First-principles data

According to MS2, LiCuIn2F8 in C2/m, No. 12 (remark: doubtful: it includes the strain energy of another functional's geometry) has a CuInF4–LiInF4 mixing energy (C2/m endmembers as reference) of 12.52 meV per atom.